Computed values

Within SCAN+rVV10, the neutral Ag self-interstitial in Ca3Y3AgS8 (space group R-3m) (30-atom cell, from the pure elements) (remark: doubtful: it includes the strain energy of another functional's geometry) is found to have a defect formation enthalpy ΔH_f of 0.10 eV.
Within hybrid DFT (HSE06), a neutral O vacancy defect (3-fold site) in Sc3AlO6 (space group C2/m) (40-atom cell, from the pure elements) (remark: doubtful: it includes the strain energy of another functional's geometry) is found to have a defect formation enthalpy ΔH_f of 6.49 eV.
Within optPBE-vdW, a neutral Sr vacancy defect in Sr2AuCu3Sn4 (space group P-4m2) (30-atom cell, from the pure elements) (remark: doubtful: it includes the strain energy of another functional's geometry) is found to have a defect formation enthalpy ΔH_f of 3.08 eV.
A neutral O vacancy (site 4 of 6) in a sheet of HBiSe2O6 (30-atom cell, from the pure elements) was studied in hybrid DFT (HSE06), where its defect formation enthalpy ΔH_f equals 2.36 eV.
Within rev-vdW-DF2, a neutral S vacancy defect (site 2 of 3) in HfZrS3Te (space group P-3m1) (36-atom cell, from the pure elements) (remark: doubtful: it includes the strain energy of another functional's geometry) is found to have a defect formation enthalpy ΔH_f of 4.43 eV.
Neutral N at an interstitial site in Ta2V3Mo (space group R-3m) (24-atom cell, from the pure elements) was studied in DFT (PBEsol), where its defect formation enthalpy ΔH_f equals -0.92 eV.
Within DFT (r2SCAN), a neutral Cs vacancy (8-fold site) in Cs2PSe5 (space group P-1) (32-atom cell, from the pure elements) is found to have a defect formation enthalpy ΔH_f of 3.96 eV.
Within PET-MAD-S 1.6 (machine-learned potential), neutral Nb on the Rh site in NbRhCo2 (space group P4/mmm) (32-atom cell, from the pure elements) is found to have a defect formation enthalpy ΔH_f of 1.33 eV.